1. Au (space group Fm-3m), under (111)[11-2] shear, all other stress components relaxed: r2SCAN stiffness of the softest long-wavelength acoustic wave (at 7% shear strain) 2.0 GPa
2. Ge (space group Fd-3m), biaxial tension, εxx = εyy, σzz = 0, z ⊥ (111): r2SCAN stiffness of the softest long-wavelength acoustic wave (at 16% biaxial strain) 14.8 GPa
3. SiC (space group P6_3mc), polytype 4H, shear plane (10-10), shear direction [-12-10], other σij = 0: r2SCAN stiffness of the softest long-wavelength acoustic wave (at 24.5% shear strain) 44.9 GPa
4. TiN (space group Fm-3m), under uniaxial compression along [110], all other stress components relaxed: r2SCAN (remark: past the first instability in r2SCAN) stiffness of the softest long-wavelength acoustic wave (at 20% compressive strain) 31.8 GPa, stiffness of the softest long-wavelength acoustic wave (at 22% compressive strain) -17.6 GPa
5. Al (space group Fm-3m), under uniaxial strain perpendicular to (111), in-plane lattice parameters fixed: r2SCAN stiffness of the softest long-wavelength acoustic wave (at 12% tensile strain) 14.6 GPa, stiffness of the softest long-wavelength acoustic wave (at 15% tensile strain) 10.5 GPa
6. Ga2O3 (space group C2/m), β-gallia-type structure, axes b < c < a, β = 104°, in shear on (001) along [010], other stresses relaxed: r2SCAN stiffness of the softest long-wavelength acoustic wave (at 8.8% shear strain) 17.6 GPa
7. CeO2 (space group Fm-3m), CaF2-type, under uniaxial tensile stress along [111]: r2SCAN stiffness of the softest long-wavelength acoustic wave (at 12.5% tensile strain) 18.6 GPa
8. Ru (space group P6_3/mmc), under (11-22)[11-2-3] shear, all other stress components relaxed: r2SCAN stiffness of the softest long-wavelength acoustic wave (at 14% shear strain) 59.2 GPa
9. Al2O3 (space group R-3c), α-Al2O3 structure type, compressed along [2-1-10] under uniaxial stress conditions: r2SCAN stiffness of the softest long-wavelength acoustic wave (at 12% compressive strain) 9.3 GPa
10. ZnO (space group P6_3mc), B4 structure, fully relaxed (pure) shear in the (10-10)[-12-10] system: r2SCAN stiffness of the softest long-wavelength acoustic wave (at 21% shear strain) 11.4 GPa
11. Nb (space group Im-3m), under (110)[1-11] shear, all other stress components relaxed: r2SCAN (remark: the structure may change to another form before the highest stress) stiffness of the softest long-wavelength acoustic wave (at 21% shear strain) 5.1 GPa
12. SiO2 (space group P3_121), low-quartz structure, stretched by the same strain along both in-plane axes of (11-20), thickness free to change: r2SCAN (remark: past the first instability in r2SCAN) stiffness of the softest long-wavelength acoustic wave (at 26% biaxial strain) -149.3 GPa
13. WSi2 (space group I4/mmm), C11b structure, equibiaxial tension in the (110) plane, out-of-plane stress relaxed: r2SCAN stiffness of the softest long-wavelength acoustic wave (at 8% biaxial strain) 107.1 GPa
14. Fe (space group Im-3m), under (001)[100] shear, all other stress components relaxed: PBEsol stiffness of the softest long-wavelength acoustic wave (at 17.5% shear strain) 8.3 GPa
15. AuAl2 (space group Fm-3m), fluorite structure, (001)[100] shear, other stress components relaxed: r2SCAN (remark: the structure may change to another form before the highest stress) stiffness of the softest long-wavelength acoustic wave (at 17.5% shear strain) 8.8 GPa
16. InP (space group F-43m), tensile axis ∥ [111], all other σij = 0: r2SCAN stiffness of the softest long-wavelength acoustic wave (at 15% tensile strain) 13.8 GPa
17. Ir (space group Fm-3m), tensile axis ∥ [210], all other σij = 0: r2SCAN stiffness of the softest long-wavelength acoustic wave (at 5% tensile strain) 141.5 GPa, stiffness of the softest long-wavelength acoustic wave (at 7.5% tensile strain) 89.7 GPa
18. W (space group Im-3m), under a constant hydrostatic tension of 2 GPa, in tension along [111], other stresses relaxed, stress and strain counted from the hydrostatic state: r2SCAN stiffness of the softest long-wavelength acoustic wave (at 22.5% tensile strain) 36.5 GPa
19. TaC (space group Fm-3m), tensile axis ∥ [100], all other σij = 0: r2SCAN stiffness of the softest long-wavelength acoustic wave (at 5% tensile strain) 153.2 GPa
20. MoSi2 (space group I4/mmm), C11b phase, under uniaxial tensile stress along [111]: r2SCAN stiffness of the softest long-wavelength acoustic wave (at 10% tensile strain) 102.0 GPa
21. ZrO2 (space group P4_2/nmc), tetragonal structure, in tension along [001], other stresses relaxed: r2SCAN stiffness of the softest long-wavelength acoustic wave (at 2.5% tensile strain) 7.3 GPa
22. Si (space group Fd-3m), under (111)[1-10] shear, all other stress components relaxed: r2SCAN stiffness of the softest long-wavelength acoustic wave (at 24.5% shear strain) 9.1 GPa
23. BN (space group F-43m), tensile axis ∥ [100], all other σij = 0: r2SCAN (remark: past the first instability in r2SCAN) stiffness of the softest long-wavelength acoustic wave (at 27.5% tensile strain) -560.7 GPa, stiffness of the softest long-wavelength acoustic wave (at 30% tensile strain) -665.1 GPa, stiffness of the softest long-wavelength acoustic wave (at 35% tensile strain) -109.3 GPa
24. RuAl (space group Pm-3m), in compression along [110], other stresses relaxed: r2SCAN (remark: run without spin, though a magnetic state lies lower at the highest stress) stiffness of the softest long-wavelength acoustic wave (at 8% compressive strain) 80.8 GPa, stiffness of the softest long-wavelength acoustic wave (at 10% compressive strain) 62.2 GPa